Calculated properties

Within r2SCAN, Y₃PtAu₂In₃ (P6̄2m, no. 189) is found to have a density of states within about 0.2 eV of the Fermi level of 0.426 states/eV per atom. Within PBEsol, the ScSH(112̄0) surface (P6̄m2, no. 187) (t_film = 6.9 Å) is found to have a surface energy of 1.34 J/m2. Within HISS, P_Se (site 2 of 3) in a sheet of NiTa₂Se₆ (1 in every 18 substituted) (remark: doubtful) is found to have a work function of 5.88 eV. Ag_Pb (site 1 of 2) in Pb₂ZrNbO₆ (R3m, no. 160) (1 in every 8 substituted) was studied in PBEsol, where its density of states within about 0.4 eV of the Fermi level equals 0.271 states/eV per atom.